DFT results

Q: What does TM give for the niobium nickel germanide NbNiGe (Pnma, No. 62) (+2% biaxial strain in the (001) plane)?
A: The D(E) averaged from about 0.4 eV below to about 0.4 eV above EF is 0.619 states/eV per atom.